Computed values

When a substitutional cadmium impurity at the gallium site adjacent to a substitutional oxygen impurity at the phosphorus site in zinc-blende gallium(III) phosphide (charge -2) is calculated with DFT (r2SCAN), the Bader charge of P (mean over 2 atoms 4.3 Å from the defect's centre) is -0.81 e, the Bader charge of P (mean over 2 atoms 4.4 Å from the defect's centre) is -0.81 e, the Bader charge of Ga (one atom 4.4 Å from the defect's centre) is 0.80 e and the Bader charge of Ga (mean over 2 atoms 4.5 Å from the defect's centre) is 0.79 e.